Mn2HfWO8 (Cmmm) / B3LYP (remark: not the ground state) / calculated widest gap near the Fermi level 2.308 eV / calculated gap between filled and empty levels 2.308 eV / largest spin moment on one atom 3.720 μB
Sc2FeRuCo4C2 (I4/mmm) / DFT-r2SCAN / density of states within about 0.4 eV of the Fermi level 0.494 states/eV per atom / spin polarisation near the Fermi level 0.13 % / shear modulus (Hill average) 87.56 GPa / Young's modulus (Hill average) 229.3 GPa / largest spin moment on one atom 1.851 μB / energy of mixing from ScRuCo2C and ScFeCo2C in the P4/mmm structure -14.07 meV/atom